formula & space group & system & method & remark & result \\
\hline
InH⁻ formation by electron attachment to gas-phase InHI with loss of a neutral iodine atom & - & - & PBE0-D3(BJ)//ωB97X-D3(BJ) & not checked against measurements & thermochemical threshold at 0 K 1.37 eV \\
dissociation of adsorbed CH₃C(CH)N into CH₃CCH* and N* on Si-terminated Mo₃Si(110) & - & - & optB88-vdW//rev-vdW-DF2 & not checked against measurements & ΔrE for separately adsorbed species 0.77 eV \\
gaseous Ru(CO)5⁺ & - & doublet, cation of: pentacarbonylruthenium & ωB97X-D3(BJ) & - & shortest centre–ligand Ru–C bond distance 1.989 Å; longest center-to-ligand Ru–C distance 1.995 Å; narrowest C–Ru–C angle 89 deg; largest carbon–ruthenium–carbon bond angle 169 deg \\
amorphous InGaZnO4 & - & O atom (neighbours Ga at 1.85 Å (which has 4 O), Zn at 2.10 Å (4 O), Zn at 2.14 Å (5 O), In at 2.22 Å (4 O); 2.32 Å from the defect) at an O vacancy (charge 0; the missing O was bonded to 2 In, 1 Ga and 1 Zn; nearest metals In at 2.0 Å, In at 2.1 Å, Ga at 2.4 Å, Zn at 2.4 Å and In at 3.2 Å), 1 eV broadening, energy scale calibrated to ZnO's measured peak & r²SCAN with a full core hole & not checked against measurements; a learned potential made the glass & σ_peak (O K-edge absorption, 1st of 4 peaks) 1.66 Mb; absolute height of the 2nd of 4 peaks in the oxygen K-edge absorption spectrum 0.50 Mb; O K-edge absorption cross section at the 3rd of 4 peaks 0.52 Mb; oxygen K-edge X-ray absorption cross section at peak 4 of 4 0.40 Mb \\
Cl-passivated Si(001)-(2×1) & - & reaction SiH4(g) + Cl* → SiH3* + HCl(g) (exchange with a surface group; the two bonds swap partners) at a surface Ge atom next to Si, in-plane supercell area 2.36 nm² & HSE06-D3(BJ)//r²SCAN+rVV10 & not checked against measurements; other bonds change too & ΔE_rxn from the separated reactants to the separated products 0.10 eV; reaction energy from separated reactants to adsorbed products, before desorption 0.21 eV \\
cleavage of the TaCl₄(OH₂)–Cl bond in gas-phase TaCl₅(OH₂) & - & - & B2GP-PLYP-D3(BJ)//ωB97X-D3(BJ) & not checked against measurements & bond cleavage energy at 0 K 3.77 eV \\
titanium-doped zinc blende ZnO, 2.08% of cation sites, with vacancy compensation on 2.08% of cation sites & - & unstressed, disorder represented by a single Zn₄₆TiO₄₈ quasirandom cell & r²SCAN+rVV10 & not checked against measurements & unit-cell edge length a 4.542 Å \\
bare W(110) surface & - & ordered monolayer of the alkyne C6H10 (R-C≡CH → RCC* + ½ H2, R = butyl), areal density 3.54 nm⁻², 1-molecule supercell & rev-vdW-DF2 & this kind of calculation missed its lab check & monolayer thickness (top atom of the uncoated surface to top atom of the molecules, excluding H) 5.4 Å \\
near-interface Si dangling bond (back bonds: 2 N, 1 O) in Si₄O₅N₂ on Si(001) & - & 1.9 Å into the amorphous Si4O5N2 from interface 1, total charge +1, reaction: Si-H + H on an anion → bare Si + H2 & r2SCAN & one path at one site in one model; the bonds that change differ from those named; the reactants have a lower arrangement; not checked against measurements & initial-state energy relative to the isolated neutral dangling bond, gas-phase H₂ and a hole at the Si valence-band maximum -0.66 eV \\
N3≡Ga• dangling bond near the SiO₂/Al₀.₂₅Ga₀.₇₅N polar-face interfaces & - & 0.6 Å into the Al0.25Ga0.75N from interface 1, the metal face, (0001), of Al0.25Ga0.75N against SiO2, Fermi level at the VBM of Al0.25Ga0.75N, against H2 molecules & r2SCAN & one site in one model; not checked against measurements & ΔEf (q = +1) from the H-terminated site -1.33 eV; ΔEf (q = 0) from the H-terminated site 1.05 eV; ΔEf (q = -1) from the H-terminated site 4.17 eV \\
perovskite CaTiO₃:La,Ga (2 La_Ca + 2 Ga_Ti per 8 f.u.) & - & one quasi-random supercell, stress: none, space group: Pm, pseudocubic axes: a ≤ b ≤ c & LDA & not checked against measurements; the perovskite cell's tilts and polarity may come from its cation order; includes local shifts around the defects & mean polar off-centring of titanium along the a axis 0.000 Å; average polar displacement of Ti along b 0.013 Å; average polar displacement of Ti along c 0.015 Å \\
Cl on O's site in amorphous Ga2O3 & - & at an O site originally bonded to Ga at 1.79 Å, Ga at 1.86 Å, Ga at 1.98 Å & HSE06 & a learned potential made the glass; not checked against measurements; one site in one model & O-vacancy filling reaction energy vs. ½Cl₂ (q_empty = 0, q_filled = +1, EF at CBM, favorable below zero) 0.13 eV; O-vacancy filling reaction energy vs. ½Cl₂ (q_empty = +2, q_filled = +1, EF at CBM, favorable below zero) -2.56 eV \\
gallium zinc oxide (amorphous, 1 Ga per 1 Zn) & - & O atom (bonded to 3 Ga; 3.19 Å from the defect) at an O vacancy holding two H (charge +2; as one H on metal and a hydroxyl; the missing O was bonded to 2 Ga and 1 Zn; nearest metals Ga at 1.7 Å, Ga at 2.1 Å, Zn at 2.2 Å, Zn at 3.3 Å and Zn at 3.5 Å) & r2SCAN & not checked against measurements; a learned potential made the glass; without the cell's charged background, about 0.2 eV higher per unit of positive charge; with the core hole its sign may differ & initial-state contribution to the O 1s binding energy shift from the average over O atoms in the defect-free film 0.22 eV; initial-state O 1s core-level binding energy shift relative to the same atom in the defect-free structure -0.04 eV \\
fragmentation of gas-phase InF₂(NH₂)⁺ to NH₂⁺ and neutral InF₂ & - & - & ωB97M-V//ωB97X-D3(BJ) & not checked against measurements & dissociation energy (T = 0 K) 4.21 eV \\
cubic cadmium telluride & F4̄3m & Al_Cd at the (111) CTB, rotational twin, defect charge q = +1 & PBEsol on r²SCAN geometries & not checked against measurements & dopant segregation energy at the site closest to the fault plane, taken from the side of the polar fault with the lower dopant energy, negative values meaning segregation is favored 0.012 eV; minimum segregation energy over sites near the planar fault, for the side of the polar fault on which the defect has the lower energy, negative if bound to the fault -0.005 eV \\
α-cristobalite SiO₂(101) slab terminated by 4.9 single Si–OH groups per nm² of surface & - & etch step (*O)3Si(CH3) + HCl(g) → (*O)2SiCl(CH3) + *OH (HCl breaking the Si-O back bond), A_cell = 1.63 nm² & RPBE//r²SCAN+rVV10 & not checked against measurements & initial-state adsorption energy Ead (negative for binding) -0.10 eV; energy of reaction (infinitely separated reactants to product) 0.60 eV; ΔEr for the best of the sites examined (separated reactants to product) 0.57 eV \\